Computed values

compound; system; method; remark; result
bare Ir(111) surface; Si atom (bonded to 2 N and 2 C) of intact adsorbed SiMe2(NMe2)2, coverage = 0.98/nm2; RPBE ΔSCF on r²SCAN+rVV10 geometries; "not checked against measurements; the hole is probably overscreened in this small cell"; core-level Si 2p3/2 binding-energy shift (relative to Si bonded to 2 N and 2 C in gaseous SiMe2(NMe2)2, after adding the adsorbate-free surface's work function) 1.25 eV
pristine RuAl (110) facet; Si atom (bonded to 4 Cl) of intact adsorbed SiCl4, coverage = 1.00/nm2; RPBE ΔSCF on r²SCAN+rVV10 geometries; "not checked against measurements; at best metastable, as a reacted form is lower"; silicon 2p3/2 core-electron binding energy shift (ΔCEBE) from Si bonded to 4 Cl in gaseous SiCl₄, after addition of the work function of the surface without adsorbate -2.16 eV
Ru(0001) slab with an ordered (2×2) overlayer of O adatoms in threefold hcp positions (¼ monolayer); "Si atom (in C6H14NSi; bonded to N, and to O and 2 Ru of the surface) of reacted SiH3(NiPr2) (split into C6H14NSi (on O and Ru) and 3 × H (on Ru)), coverage = 0.99/nm2"; RPBE ΔSCF on r²SCAN+rVV10 geometries; "not checked against measurements; other products may be lower"; Si 2p3/2 core-level shift (CLS) referenced to Si coordinated by 3 H and N in gas-phase SiH₃(NiPr₂), aligned to the vacuum level by adding the adsorbate-free surface's work function -1.33 eV
a-SiO₂ with OH coverage of 4.1 nm⁻²; "Si atom (in ClH2OSi; bonded to H, O and Cl, and to O of the surface) of the adsorbed product of the step O-SiHCl2* + H2O → O-SiHCl(OH)* + HCl (earlier: SiHCl3 binds at O-H and loses Cl as HCl), coverage = 0.69/nm2"; PBEsol ΔSCF on r²SCAN+rVV10 geometries; "not checked against measurements; one small patch, and a learned potential made the glass; the surface is metastable, as it has a lower form; the product may have lower forms"; ΔE_b(Si 2p3/2) relative to the Si site with bonds to H and 3 Cl in an isolated SiHCl₃ molecule -1.04 eV
bare W(110) surface; Si atom (bonded to 3 C and Cl) of intact adsorbed SiMe3Cl, coverage = 0.88/nm2; PBEsol ΔSCF on r²SCAN+rVV10 geometries; "not checked against measurements; at best metastable, as a reacted form is lower; a charge-transfer final state, so the main line may lie higher"; Si 2p3/2 core-electron binding energy shift (ΔCEBE) from Si attached to 3 C and one Cl in an isolated Si(CH3)3Cl molecule after adding the work function of the surface without adsorbate -0.69 eV
bare Mo(110) surface; "Si atom (in SiH2; bonded to 2 H, and to 4 Mo of the surface) of the adsorbed product of the step SiH2Cl* → SiH2* + Cl* (earlier: SiH2Cl2 dissociates at its bond to Cl), coverage = 0.89/nm2"; RPBE ΔSCF on r²SCAN+rVV10 geometries; "not checked against measurements; the product may have lower forms"; Si 2p3/2 core-electron binding energy shift (ΔCEBE) from Si attached to 2 H and 2 Cl in an isolated SiH₂Cl₂ molecule after adding the work function of the surface without adsorbate -5.04 eV
bare, unpassivated (0001) surface of the α polymorph of Al₂O₃; "Si atom (in Br3Si; bonded to 3 Br, and to 3 O and Al of the surface) of reacted SiBr4 (split into Br3Si (on Al and O) and Br (on Al)), coverage = 0.73/nm2"; r²SCAN ΔSCF on r²SCAN+rVV10 geometries; "not checked against measurements; other products may be lower"; "Si 2p3/2 chemical shift referenced to the silicon atom bonded to 4 Br in the free SiBr₄ molecule -0.92 eV; initial-state part of BE(Si 2p3/2) − BE(2p3/2 of Si bonded to 4 Br in SiBr₄ gas) -0.01 eV; final-state contribution to the Si 2p3/2 core-level shift relative to Si bonded to 4 Br in gas-phase SiBr₄ -0.91 eV"
pristine NiAl (110) facet; "Si atom (in H7NSi3; bonded to 2 H and N, and to Ni of the surface) of reacted trisilylamine (split into H7NSi3 (on Al and Ni) and 2 × H (on Ni)), coverage = 1.08/nm2"; RPBE ΔSCF on r²SCAN+rVV10 geometries; "not checked against measurements; other products may be lower"; Si 2p3/2 core-level shift (CLS) referenced to Si coordinated by 3 H and N in gas-phase SiH₃(NSi₂H₆), aligned to the vacuum level by adding the adsorbate-free surface's work function -2.19 eV
(0001)-oriented wurtzite-phase ZnO, surface-hydroxylated to 5.6 bridging OH groups/nm²; "Si atom (in ClH2Si; bonded to 2 H and Cl, and to O of the surface) of the adsorbed product of the step O-H* + SiH2Cl2 → O-SiH2Cl* + HCl, coverage = 0.92/nm2"; HSE06 ΔSCF on r²SCAN+rVV10 geometries; "not checked against measurements; the slab has an unscreened polarization field; the product may have lower forms"; Si 2p3/2 XPS chemical shift vs. Si bonded to 2 H and 2 Cl in SiH₂Cl₂ vapor -3.36 eV
a-InGaZnO₄ with OH coverage of 6.9 nm⁻²; "Si atom (bonded to 3 H and N; one of 2 alike) of intact adsorbed trisilylamine, coverage = 0.86/nm2"; PBEsol ΔSCF on r²SCAN+rVV10 geometries; "not checked against measurements; one small patch, and a learned potential made the glass; the surface is metastable, as it has a lower form; at best metastable, as a reacted form is lower"; ΔE_B(Si 2p3/2) relative to gaseous SiH₃(NSi₂H₆) (reference Si bound to 3 H and N) -1.38 eV
bare C54-TiSi2(001); Si atom (bonded to H and 3 Cl) of intact adsorbed SiHCl3, coverage 0.64 per nm²; RPBE ΔSCF on r²SCAN+rVV10 geometries; "not checked against measurements; the thin slab distorts; the surface is metastable, as it has a lower form; at best metastable, as a reacted form is lower"; Si 2p3/2 XPS chemical shift with respect to Si bound to H and 3 Cl in gas-phase SiHCl₃, aligned to the vacuum level by adding the adsorbate-free surface's work function -2.69 eV
Si-terminated bare CoSi₂(111) surface (outermost trilayer Si-Co-Si); "Si atom (in C2H8NSi; bonded to 2 H and N, and to Co of the surface) of reacted SiH3(NMe2) (split into C2H8NSi (on Co and Si) and H (on Co and Si)), coverage = 0.91/nm2"; RPBE ΔSCF on r²SCAN+rVV10 geometries; "not checked against measurements; other products may be lower"; core-level Si 2p3/2 binding-energy shift (relative to Si bonded to 3 H and N in gaseous SiH3(NMe2), after adding the adsorbate-free surface's work function) -1.40 eV
β-Si3N4(0001) with 6.0 NH2 and 6.0 NH per nm²; Si atom (bonded to 4 Cl, and to N of the surface) of intact adsorbed SiCl4, coverage 0.67 per nm²; r²SCAN ΔSCF on r²SCAN+rVV10 geometries; not checked against measurements; "Si 2p3/2 chemical shift referenced to the silicon atom bonded to 4 Cl in the free SiCl₄ molecule -2.86 eV; initial-state part of BE(Si 2p3/2) − BE(2p3/2 of Si bonded to 4 Cl in SiCl₄ gas) -1.60 eV; final-state contribution to the Si 2p3/2 core-level shift relative to Si bonded to 4 Cl in gas-phase SiCl₄ -1.26 eV"
bare Si(100), with buckled dimers (p(2×2)); "Si atom (in H2ISi; bonded to 2 H and I, and to Si of the surface) of reacted SiH2I2 (split into H2ISi (on Si) and I (on Si)), coverage 0.85 per nm²"; r²SCAN ΔSCF on r²SCAN+rVV10 geometries; "not checked against measurements; other products may be lower; less sure, as electrons probably drifted into a level that the hole pulls down"; "Si 2p3/2 XPS chemical shift vs. Si bonded to 2 H and 2 I in SiH₂I₂ vapor -1.96 eV; Si 2p3/2 XPS shift, final-state part (ref. Si bonded to 2 H and 2 I in SiH₂I₂ gas) -2.03 eV"
pristine MgO (100) facet; Si atom (bonded to 3 Cl and Si, and to O of the surface) of intact adsorbed Si2Cl6, coverage = 0.71/nm2; PBEsol ΔSCF on r²SCAN+rVV10 geometries; "not checked against measurements; a bond of the surface opens"; Si 2p3/2 core-level shift with respect to Si bound to 3 Cl and another Si in gaseous Si₂Cl₆ -2.06 eV
bare Cu(111) surface; Si atom (bonded to 3 H and N) of intact adsorbed trisilylamine, coverage = 1.14/nm2; r²SCAN ΔSCF on r²SCAN+rVV10 geometries; not checked against measurements; "Si 2p3/2 core-level shift (CLS) referenced to Si coordinated by 3 H and N in gas-phase SiH₃(NSi₂H₆), aligned to the vacuum level by adding the adsorbate-free surface's work function -1.17 eV; initial-state part of the Si 2p3/2 shift (relative to Si bonded to 3 H and N in gaseous SiH3(NSi2H6), after adding the adsorbate-free surface's work function) 0.97 eV; final-state (screening) part of the Si 2p3/2 shift (relative to Si bonded to 3 H and N in gaseous SiH3(NSi2H6), after adding the adsorbate-free surface's work function) -2.14 eV"
β-Ga₂O₃ (010) surface without adsorbates; "Si atom (in C3H9Si; bonded to 3 C, and to O of the surface) of the adsorbed product of the step SiMe3(NMe2) → SiMe3* + NMe2*, coverage = 0.73/nm2"; r²SCAN ΔSCF on r²SCAN+rVV10 geometries; "not checked against measurements; the surface is metastable, as it has a lower form; the product may have lower forms"; "Si 2p3/2 CLS (reference: Si bonded to N and 3 C in SiMe3(NMe2) vapor) 1.06 eV; initial-state part of the Si 2p3/2 shift (relative to Si bonded to N and 3 C in gaseous SiMe3(NMe2)) 2.02 eV; final-state (screening) part of the Si 2p3/2 shift (relative to Si bonded to N and 3 C in gaseous SiMe3(NMe2)) -0.96 eV"
hydroxylated anatase TiO2(001), with 4.7 terminal OH per nm²; "Si atom (in C5H16NSi, which has no bond to the surface; bonded to 3 C and N) of reacted SiMe3(NMe2) (turned into C5H16NSi (with H from the slab, with no bond to the surface)), coverage 0.78 per nm²"; PBEsol ΔSCF on r²SCAN+rVV10 geometries; "not checked against measurements; the real surface's full reconstruction is left out; other products may be lower"; Si 2p3/2 CLS (reference: Si bonded to N and 3 C in SiMe3(NMe2) vapor) 1.42 eV
bare NiSi(010), in the setting Pnma, whose b is the shortest axis; "Si atom (in SiH2; bonded to 2 H, and to 2 Si and Ni of the surface) of reacted SiH3 (split into SiH2 (on Ni and Si) and H (on Si)), coverage 0.89 per nm²"; PBEsol ΔSCF on r²SCAN+rVV10 geometries; "not checked against measurements; the thin slab distorts; the surface is metastable, as it has a lower form; other products may be lower"; silicon 2p3/2 core-electron binding energy shift (ΔCEBE) from Si bonded to 4 H in gaseous SiH₄, after addition of the work function of the surface without adsorbate -2.81 eV
bare Rh(111) surface; "Si atom (in ISi; bonded to I, and to 3 Rh of the surface) of reacted SiI4 (split into ISi (on Rh) and 3 × I (on Rh)), coverage = 1.01/nm2"; r²SCAN ΔSCF on r²SCAN+rVV10 geometries; "not checked against measurements; other products may be lower"; "silicon 2p3/2 core-electron binding energy shift (ΔCEBE) from Si bonded to 4 I in gaseous SiI₄, after addition of the work function of the surface without adsorbate -4.28 eV; Si 2p3/2 BE shift due to initial-state effects, relative to Si with bonds to 4 I in SiI₄ vapor, with the adsorbate-free surface's WF added -1.78 eV; relaxation contribution to the Si 2p3/2 chemical shift relative to Si bonded to 4 I in the free SiI₄ molecule, after addition of the adsorbate-free substrate's work function -2.50 eV"
F-covered AlN(0001) (3 F per 4 topmost Al); "Si atom (in Cl3Si; bonded to 3 Cl, and to F of the surface) of reacted SiCl4 (split into Cl3Si (on F) and Cl (on Al)), coverage = 1.00/nm2"; HSE06 ΔSCF on r²SCAN+rVV10 geometries; "not checked against measurements; the slab has an unscreened polarization field; other products may be lower"; Si 2p3/2 chemical shift referenced to the silicon atom bonded to 4 Cl in the free SiCl₄ molecule 0.79 eV
monoclinic ZrO₂(1̄11) hydroxylated to 4.5 bridged OH groups/nm²; "Si atom (in Cl3Si; bonded to 3 Cl, and to O of the surface) of the adsorbed product of the step O-H* + SiCl4 → O-SiCl3* + HCl, coverage = 0.75/nm2"; r²SCAN ΔSCF on r²SCAN+rVV10 geometries; "not checked against measurements; the product may have lower forms"; "Si 2p3/2 chemical shift referenced to the silicon atom bonded to 4 Cl in the free SiCl₄ molecule -2.19 eV; initial-state part of BE(Si 2p3/2) − BE(2p3/2 of Si bonded to 4 Cl in SiCl₄ gas) -1.11 eV; final-state contribution to the Si 2p3/2 core-level shift relative to Si bonded to 4 Cl in gas-phase SiCl₄ -1.08 eV"